Simulation summary

## La2FeRhO6 in P21/c
r2SCAN results
bulk modulus: 183 GPa

## ScAsTe3 in C2/m, monoclinic, (100) surface plane
r²SCAN+rVV10 results
ionization potential: 5.03 eV

## copper dialuminide (CuAl2) in Immm, orthorhombic
r²SCAN, from the optical spectrum results
plasma energy of the free electrons: 9.93 eV

## lead hafnium fluoride (PbHfF6) in Cmme, orthorhombic
r2SCAN results
net moment: 0.00 μB per atom

## copper titanate (CuTiO3) in C2/m, monoclinic
r²SCAN+U results
shear modulus: 62 GPa
Young's modulus: 156 GPa

## Rb2Tl2PdSn2Te9 in Fmmm
r²SCAN+rVV10 results
net moment: 0.00 μB per atom

## HfGe4S6 in P-1, triclinic, (100) surface plane
r²SCAN+rVV10 results
surface energy: 0.19 J/m²

## tantalum rhenium boride (TaReB) in Pmma, orthorhombic
a learned potential, harmonic, on a structure that the potential relaxed and DFT didn't results
lowest optical phonon at Γ (negative if imaginary) by a learned potential: 89 cm⁻¹
highest phonon at Γ without the LO shift by a learned potential: 605 cm⁻¹
lowest phonon among the waves that double the cell (negative if imaginary) by a learned potential: 49 cm⁻¹
most imaginary phonon (negative, or 0 if there is none) by a learned potential: 0 cm⁻¹
top of the phonon spectrum by a learned potential: 657 cm⁻¹
mean phonon frequency by a learned potential: 285 cm⁻¹

## TiZrHf2HgCaSr2O12 in P1, triclinic, temperature: 300
Boltzmann equation in the hybrid HSE06 results
mean lattice thermal conductivity at 300 K by the Boltzmann equation in HSE06: 1.51 W/(m K)
lattice thermal conductivity in its worst direction at 300 K by the Boltzmann equation in HSE06: 1.39 W/(m K)
ratio of the best direction's lattice thermal conductivity to the worst's at 300 K by the Boltzmann equation in HSE06: 1.21
mean width of the phonons, as a share of their frequency, in HSE06 at 300 K: 4.4 %
share of the lattice thermal conductivity that is tunnelling between modes at 300 K by the Boltzmann equation in HSE06: 43.33 %

## HfGaNI in Cmcm, orthorhombic
r²SCAN+rVV10 results
least plasma energy over polarisations: 0.01 eV
ratio of the second-greatest to the greatest of the three principal plasma energies: 0.97
share of sunlight that a flat surface absorbs: 51 %
transmittance of daylight through a film 10 nm thick: 75 %
plasmonic quality −ε1/ε2 at 633 nm: 0.00
reflectance at 633 nm: 46 %

## Sr3LaP3 in R3c
a fit to the RPA's screening (on r²SCAN's bands) results
inverse range of the screening: 1.23 Å⁻¹

## Tl2HF3 in Immm, orthorhombic
rev-vdW-DF2 results
volume: 19.2 Å³ per atom

## Y2AsBr2 in R-3m, rhombohedral
vdW-DF3-opt2 results
energy of formation: -1.78 eV per atom

## titanium tungsten arsenide (TiWAs2) in P-6m2, hexagonal
PBEsol results
bulk modulus: 169 GPa

## Mg8Ni3Mn2O13 in P1, temperature: 300
Boltzmann equation in the hybrid HSE06 results
remark: without scattering by spins
mean lattice thermal conductivity in HSE06 at 300 K: 12.3 W/(m K)
lattice thermal conductivity in its worst direction at 300 K by the Boltzmann equation in HSE06: 11.58 W/(m K)
ratio of the best direction's lattice thermal conductivity to the worst's at 300 K by the Boltzmann equation in HSE06: 1.16

## intermetallic LaAg4Cd7 in I41/a, tetragonal
PBEsol results
energy of formation: -0.17 eV per atom

## InSiTe3 in P-31m, trigonal
r²SCAN+rVV10 results
volume: 31.3 Å³ per atom

## scandium aluminate (ScAlO3) in Pna21, orthorhombic
DD-r²SCANH results
excess of the least direct gap over the band gap by DD-r2SCANH: 0.14 eV

## scandium niobium oxide (ScNb3O) in P4/mmm, tetragonal
PBEsol results
density: 7.28 g/cm³
energy above competing phases: 168 meV/atom
states at Fermi level: 0.68 per eV per atom

## La3Cu3BiSb3 in R3c, (32-51) surface
r2SCAN results
remark: may be polar
surface energy: 1.03 J/m²

## zinc indium tin oxide (ZnIn22SnO32) in P-42m, tetragonal
r²SCAN+rVV10 results
density: 6.84 g/cm³
energy above competing phases: 114 meV/atom
cohesive energy: 4.47 eV/atom
states at Fermi level: 0.12 per eV per atom

## calcium nickel cobalt oxide (CaNiCo2O6) in Pnma, orthorhombic
r2SCAN results
net moment: 0.00 μB per atom

## Pt8AsS15 in P2/m, monoclinic
r2SCAN results
volume: 20.4 Å³ per atom

## mercury sulfide (HgS) in Pnma, orthorhombic, temperature: 300
Boltzmann equation in r²SCAN+rVV10 results
mean lattice thermal conductivity at 300 K by the Boltzmann equation in r2SCAN: 1.39 W/(m K)
lattice thermal conductivity in its worst direction at 300 K by the Boltzmann equation in r2SCAN: 0.73 W/(m K)
ratio of the best direction's lattice thermal conductivity to the worst's at 300 K by the Boltzmann equation in r2SCAN: 3.44
mean width of the phonons, as a share of their frequency, at 300 K by the Boltzmann equation in r2SCAN: 5.48 %
share of the lattice thermal conductivity that is tunnelling between modes at 300 K by the Boltzmann equation in r2SCAN: 7.96 %